Computed values

## gas-phase dissociative electron attachment e⁻ + Mg(NH2)(NHtBu) → Mg(NH2) + NHtBu⁻
r²SCAN-D4//ωB97X-D3(BJ) results
remark: not checked against measurements
0 K thermochemical threshold energy: 2.43 eV

## the gas-phase dissociative ionization e⁻ + SbCl3(OMe2) → SbCl2(OMe2) + Cl⁺ + 2 e⁻
CCSD(T)//ωB97X-D3(BJ) results
remark: not checked against measurements
0 K thermochemical threshold energy: 16.33 eV

## gas-phase ion-pair formation e⁻ + SbMe2(NEtMe) → SbMe(NEtMe)⁺ + CH3⁻ + e⁻
ωB97M-V//ωB97X-D3(BJ) results
remark: not checked against measurements
0 K thermochemical threshold energy: 8.74 eV

## gas-phase dissociative ionization e⁻ + Te(NHMe)(NEtMe) → Te(NHMe) + NEtMe⁺ (rearranged) + 2 e⁻
CCSD(T)//ωB97X-D3(BJ) results
remark: not checked against measurements
0 K thermochemical threshold energy: 7.10 eV

## gas-phase dissociative electron attachment e⁻ + Zr(OMe)4(PH3) → Zr(OMe)4⁻ + PH3
B2GP-PLYP-D3(BJ)//ωB97X-D3(BJ) results
remark: not checked against measurements
0 K thermochemical threshold energy: 0.78 eV

## gas-phase dissociative ionization e⁻ + P(SiMe3)Cl2 → P(SiMe3)Cl + Cl⁺ + 2 e⁻
B2GP-PLYP-D3(BJ)//ωB97X-D3(BJ) results
remark: not checked against measurements
0 K thermochemical threshold energy: 16.20 eV

## gas-phase dissociative ionization e⁻ + Se(NHMe)(NEtMe) → Se(NHMe)⁺ + NEtMe + 2 e⁻
B2GP-PLYP-D3(BJ)//ωB97X-D3(BJ) results
remark: not checked against measurements
0 K thermochemical threshold energy: 9.85 eV

## gas-phase ion-pair formation e⁻ + Sc(NH2)(OiPr)2 → Sc(NH2)(OiPr)⁺ + OiPr⁻ + e⁻
PBE0-D3(BJ)//ωB97X-D3(BJ) results
remark: not checked against measurements
0 K thermochemical threshold energy: 8.85 eV

## gas-phase ion-pair formation e⁻ + Ti(OMe)4(AsH3) → Ti(OMe)4⁻ + AsH3⁺ + e⁻
ωB97M-V//ωB97X-D3(BJ) results
remark: not checked against measurements
0 K thermochemical threshold energy: 9.33 eV

## gas-phase dissociative electron attachment e⁻ + ZrH(NHMe)3 → Zr(NHMe)3⁻ + H
CCSD(T)//ωB97X-D3(BJ) results
remark: not checked against measurements
0 K thermochemical threshold energy: 2.88 eV

## the gas-phase dissociative electron attachment e⁻ + Al(EtCp)Me → AlMe + EtCp⁻
CCSD(T)//ωB97X-D3(BJ) results
remark: not checked against measurements
0 K thermochemical threshold energy: 0.20 eV

## the gas-phase dissociative electron attachment e⁻ + PMe2(NiPr2) → PMe2⁻ + NiPr2
ωB97M-V//ωB97X-D3(BJ) results
remark: not checked against measurements
0 K thermochemical threshold energy: 2.37 eV

## gas-phase dissociative electron attachment e⁻ + YEt2(NH2) → YEt2 + NH2⁻
B2GP-PLYP-D3(BJ)//ωB97X-D3(BJ) results
remark: not checked against measurements
0 K thermochemical threshold energy: 3.64 eV

## gas-phase dissociative ionization e⁻ + Cu(nacnac)(SMe2) → Cu(SMe2) + nacnac⁺ (rearranged) + 2 e⁻, nacnac: N,N'-dimethyl-2,4-pentanediiminato
PBE0-D3(BJ)//ωB97X-D3(BJ) results
remark: not checked against measurements
0 K thermochemical threshold energy: 8.21 eV

## gas-phase ion-pair formation e⁻ + Ta(NEt)I3 → Ta(NEt)I2⁺ + I⁻ + e⁻
CCSD(T)//ωB97X-D3(BJ) results
remark: not checked against measurements
0 K thermochemical threshold energy: 7.89 eV

## gas-phase dissociative ionization e⁻ + HfCp(NMe2)2 → HfCp(NMe2) + NMe2⁺ (rearranged) + 2 e⁻
ωB97M-V//ωB97X-D3(BJ) results
remark: not checked against measurements; spin-contaminated
0 K thermochemical threshold energy: 9.63 eV

## the gas-phase ion-pair formation e⁻ + NiCl2(SMe2) → NiCl(SMe2)⁺ + Cl⁻ + e⁻
CCSD(T)//ωB97X-D3(BJ) results
remark: not checked against measurements
0 K thermochemical threshold energy: 7.51 eV

## the gas-phase dissociative electron attachment e⁻ + Ti(CH2Ph)Cl3 → Ti(CH2Ph)Cl2 + Cl⁻
PBE0-D3(BJ)//ωB97X-D3(BJ) results
remark: not checked against measurements
0 K thermochemical threshold energy: 0.30 eV

## gas-phase dissociative ionization e⁻ + VCp(OH) → V(OH)⁺ + Cp + 2 e⁻
CCSD(T)//ωB97X-D3(BJ) results
remark: not checked against measurements
0 K thermochemical threshold energy: 11.69 eV

## gas-phase ion-pair formation e⁻ + Fe(dmbd)(CO)3 → Fe(CO)3⁻ + dmbd⁺ + e⁻, dmbd: 2,3-dimethylbutadiene
B2GP-PLYP-D3(BJ)//ωB97X-D3(BJ) results
remark: not checked against measurements; the double hybrid and the other functionals disagree; a ground state's spin is unsure; spin-contaminated
0 K thermochemical threshold energy: 10.76 eV

## gas-phase ion-pair formation e⁻ + 1,2,4,5-C6H2F4 → C6H2F3⁺ (SMILES Fc1[c]cc(F)c(F)c1) + F⁻ + e⁻, parent molecule: 1,2,4,5-tetrafluorobenzene
CCSD(T)//ωB97X-D3(BJ) results
remark: not checked against measurements
0 K thermochemical threshold energy: 11.32 eV

## gas-phase dissociative ionization e⁻ + Nb(O)H(OiPr)2 → NbO(OiPr)2 + H⁺ + 2 e⁻
r²SCAN-D4//ωB97X-D3(BJ) results
remark: not checked against measurements
0 K thermochemical threshold energy: 16.72 eV

## gas-phase dissociative ionization e⁻ + TeH(SMe) → TeH + SMe⁺ (rearranged) + 2 e⁻
B2GP-PLYP-D3(BJ)//ωB97X-D3(BJ) results
remark: not checked against measurements
0 K thermochemical threshold energy: 9.93 eV

## gas-phase dissociative ionization e⁻ + SiMe2(NMe2)2 → SiMe2(NMe2) + NMe2⁺ (rearranged) + 2 e⁻
B2GP-PLYP-D3(BJ)//ωB97X-D3(BJ) results
remark: not checked against measurements
0 K thermochemical threshold energy: 9.81 eV

## electron-impact cracking of MoCl5(NiPr2) gas to MoCl4(NiPr2)⁺ + Cl + 2e⁻
ωB97M-V//ωB97X-D3(BJ) results
remark: not checked against measurements; spin-contaminated
0 K thermochemical threshold energy: 9.22 eV

## the gas-phase dissociative ionization e⁻ + LaCp2(SiH3) → LaCp2 + SiH3⁺ + 2 e⁻
ωB97M-V//ωB97X-D3(BJ) results
remark: not checked against measurements
0 K thermochemical threshold energy: 10.67 eV

## gas-phase dissociative ionization e⁻ + SiH2(NMe2)2 → SiH2(NMe2) + NMe2⁺ (rearranged) + 2 e⁻
r²SCAN-D4//ωB97X-D3(BJ) results
remark: not checked against measurements
0 K thermochemical threshold energy: 9.57 eV

## gas-phase ion-pair formation e⁻ + CoCp(NMe3) → Co(NMe3)⁺ + Cp⁻ + e⁻
PBE0-D3(BJ)//ωB97X-D3(BJ) results
remark: not checked against measurements
0 K thermochemical threshold energy: 7.40 eV

## the gas-phase dissociative ionization e⁻ + Hf(NH2)(NMe2) → Hf(NH2) + NMe2⁺ (rearranged) + 2 e⁻
r²SCAN-D4//ωB97X-D3(BJ) results
remark: not checked against measurements
0 K thermochemical threshold energy: 9.66 eV

## gas-phase dissociative ionization e⁻ + La(NH2)(NEtMe)2 → La(NEtMe)2⁺ (rearranged) + NH2 + 2 e⁻
PBE0-D3(BJ)//ωB97X-D3(BJ) results
remark: not checked against measurements
0 K thermochemical threshold energy: 8.33 eV

## the gas-phase ion-pair formation e⁻ + Pt(NH2)(acac) → Pt(NH2)⁺ + acac⁻ + e⁻, acac: acetylacetonato
r²SCAN-D4//ωB97X-D3(BJ) results
remark: not checked against measurements
0 K thermochemical threshold energy: 9.57 eV

## gas-phase ion-pair formation e⁻ + Zr(tBu)(OMe)3 → Zr(tBu)(OMe)2⁺ + OCH3⁻ + e⁻
r²SCAN-D4//ωB97X-D3(BJ) results
remark: not checked against measurements
0 K thermochemical threshold energy: 8.81 eV